According to dielectric-dependent r2SCAN hybrid on r2SCAN geometries, Mg interstitial at the Lomer dislocation in silicon (Fd-3m) (Burgers vector 1/2⟨110⟩, line along ⟨110⟩, glide plane (001), core structure: 5/7 ring, one defect per 15.4 Å of line) (remark: the same calculation in r2SCAN missed its lab check; the crystal between the cell's cores is strongly sheared) has a defect–dislocation interaction energy at EF = Eg/2 above the VBM, attraction counted as positive, charge +1 at the core and +2 in bulk of 1.00 eV.